Simulation summary

According to r2SCAN+D3(BJ), a sheet of SiBiTe3 (space group P-31m) (2 layers) has an energy of cleavage of 0.28 J/m2.

At the optB88-vdW level, VWSn (space group I4/mmm, #139) shows a DOS within ~0.4 eV of EF of 0.829 states/eV per atom.